| Crystal | Symmetry | Functional | Remark | Elastic stiffness c11 [GPa] | Elastic stiffness c12 [GPa] | Elastic stiffness c13 [GPa] | Elastic stiffness c33 [GPa] | Elastic stiffness c44 [GPa] |
|---|---|---|---|---|---|---|---|---|
| Ga$_3$BN$_3$As | P3m1, #156 | PBEsol | doubtful: the cell is unstable against strain in DFT | 220.2 | 119.0 | 13.45 | 81.70 | -19.28 |